{"formula": "AlZrSc (110) surface", "sg": "I4mm", "case": "11.1 Å slab", "xc": "DFT-r2SCAN", "calculated band gap [eV]": 0.00}
{"formula": "Au4InBiSb2", "sg": "I4/mmm", "case": "neutral Sb vacancy, 32-atom cell, from the pure elements", "xc": "r²SCAN+SOC", "remark": "doubtful: it includes the strain energy of another functional's geometry", "formation energy [eV]": 0.87}